DFT results

r2SCAN predicts that the Nb-Pd-Cu compound Nb$_{2}$Pd$_{3}$Cu (space group P4/mmm) has a CIELAB lightness L* of 82, a CIELAB a* (+ red, − green) of 2, a CIELAB b* (+ yellow, − blue) of 6 and a CIELAB chroma C* of 6.

r2SCAN predicts that CaPd2Zn (space group R-3m) has a CIELAB lightness L* of 75, a CIELAB a* (+ red, − green) of 1, a CIELAB b* (+ yellow, − blue) of 3 and a CIELAB chroma C* of 3.

r2SCAN predicts that Cu4Zn5Si (space group C2/m) has a CIELAB lightness L* of 86, a CIELAB a* (+ red, − green) of 1, a CIELAB b* (+ yellow, − blue) of 3 and a CIELAB chroma C* of 3.

r2SCAN gives the lanthanum silver silicide La$_{2}$AgSi$_{3}$ (space group Fmmm) a CIELAB lightness L* of 73, a CIELAB a* (+ red, − green) of 1, a CIELAB b* (+ yellow, − blue) of 2 and a CIELAB chroma C* of 3.

r2SCAN gives the Ca-La-Ru compound CaLa$_{3}$Ru (space group Pmmm) a CIELAB lightness L* of 77, a CIELAB a* (+ red, − green) of 0.00, a CIELAB b* (+ yellow, − blue) of 3 and a CIELAB chroma C* of 3.

r2SCAN predicts that P$_{2}$Sc$_{6}$Se$_{3}$Zn (space group C2/m) has a CIELAB lightness L* of 62, a CIELAB a* (+ red, − green) of 5, a CIELAB b* (+ yellow, − blue) of -1 and a CIELAB chroma C* of 5.

r2SCAN predicts that CaMgAg2Al2 (space group P-3m1) has a CIELAB lightness L* of 80, a CIELAB a* (+ red, − green) of 5, a CIELAB b* (+ yellow, − blue) of -8 and a CIELAB chroma C* of 9.

r2SCAN predicts that the calcium magnesium germanide CaMg$_{2}$Ge$_{2}$ (space group P4/nmm) has a CIELAB lightness L* of 72, a CIELAB a* (+ red, − green) of -3, a CIELAB b* (+ yellow, − blue) of -10 and a CIELAB chroma C* of 11.